DFT results

DFT-PBE gives a 2D sheet of NiBr2 (same cell size and shape as NiCl2) an average distance from each atom to its closest neighbor of 2.504 Å, a thickness t measured between outermost atomic centres of 2.974 Å and a mean bond length between the Br site and its 3 nearest neighbours of 2.504 Å. PBE+D3(BJ) predicts that AlPN2 (space group P-6m2) (on the lattice of AlBN2) has an average distance from each atom to its closest neighbor of 1.656 Å and a mean bond length between the P site and its 3 nearest neighbours of 1.656 Å. DFT-r2SCAN gives TaSi3C4 (space group P3m1) (+3% uniaxial strain along [11-20], other dimensions held) an average distance from each atom to its closest neighbor of 1.935 Å, a minimum first-shell distance around Si of 1.898 Å and a largest Si–ligand distance in the first coordination shell of 1.946 Å. DFT-PBE gives a sheet of HfSSe an average distance from each atom to its closest neighbor of 2.598 Å, a thickness t measured between outermost atomic centres of 3.238 Å, a unit cell dimension a of 3.710 Å, a lattice constant b of 6.421 Å and a mean bond length between the Hf site and its 6 nearest neighbours of 2.622 Å. DFT-PBEsol gives Li4SiO4 (space group Cmcm) (same cell size and shape as Li4GeO4) an average distance from each atom to its closest neighbor of 1.803 Å and a mean bond length between the Si site and its 4 nearest neighbours of 1.667 Å. DFT-PBE gives Sc4In3N7 (space group R-3m) (under biaxial strain of +2% in the (0001) plane, other dimensions fixed) an average distance from each atom to its closest neighbor of 2.311 Å, a minimum first-shell distance around In of 2.360 Å and a largest In–ligand distance in the first coordination shell of 2.367 Å. r2SCAN+D3(BJ) predicts that TaPt2S6 (space group C2/m) (same cell size and shape as TaPt2Se6) has an average distance from each atom to its closest neighbor of 2.432 Å and a mean bond length between the S site and its 3 nearest neighbours of 2.456 Å. DFT-PBEsol predicts that ordered Cd0.75Zn0.25S (space group P-43m) (+1.5% shear, axes [001] and [110]) has an average distance from each atom to its closest neighbor of 2.405 Å, a minimum first-shell distance around S of 2.336 Å and a largest S–ligand distance in the first coordination shell of 2.519 Å. PBE+D3(BJ) predicts that WMo3S8 (space group Pmm2) (+2.4% biaxial strain in the (001) plane, other dimensions held) has an average distance from each atom to its closest neighbor of 2.401 Å, a minimum first-shell distance around Mo of 2.399 Å and a largest Mo–ligand distance in the first coordination shell of 2.417 Å. DFT-PBEsol predicts that WC-type MoN (space group P-6m2) (+3% biaxial strain in the (0001) plane, other dimensions held) has an average distance from each atom to its closest neighbor of 2.205 Å, a minimum first-shell distance around N of 2.205 Å and a largest N–ligand distance in the first coordination shell of 2.205 Å. DFT-PBE gives In2NAs (space group R3m) (under biaxial strain of +3% in the (11-20) plane, other dimensions fixed) an average distance from each atom to its closest neighbor of 2.355 Å, a minimum first-shell distance around N of 2.217 Å and a largest N–ligand distance in the first coordination shell of 2.423 Å. DFT-PBE gives TiNbGe2Si2 (space group C2) (+2.25% shear strain between [100] and [010]) an average distance from each atom to its closest neighbor of 2.596 Å, a minimum first-shell distance around Nb of 2.622 Å and a largest Nb–ligand distance in the first coordination shell of 2.887 Å. DFT-PBE gives CrV3O6 (space group R3m) (on the lattice of TiV3O6) (remark: doubtful) an average distance from each atom to its closest neighbor of 1.767 Å and a mean bond length between the Cr site and its 3 nearest neighbours of 1.826 Å. DFT-PBE gives a 2D sheet of ordered In0.5AlGa0.5Se3 (under an in-plane biaxial strain of +1.2%) an average distance from each atom to its closest neighbor of 2.463 Å, a thickness t measured between outermost atomic centres of 6.191 Å, a minimum first-shell distance around In of 2.679 Å and a largest In–ligand distance in the first coordination shell of 2.758 Å. rVV10 predicts that ordered W0.5Mo0.5Te2 (space group P2_1/m) (under biaxial strain of +2.4% in the (001) plane, other dimensions fixed) has an average distance from each atom to its closest neighbor of 2.798 Å, a minimum first-shell distance around Te of 2.747 Å and a largest Te–ligand distance in the first coordination shell of 2.938 Å. DFT-PBE predicts that CoBiTe (space group P2/m) (under uniaxial strain of +2.4% in the [100] direction, other dimensions fixed) has an average distance from each atom to its closest neighbor of 2.603 Å, a minimum first-shell distance around Bi of 2.677 Å and a largest Bi–ligand distance in the first coordination shell of 2.685 Å.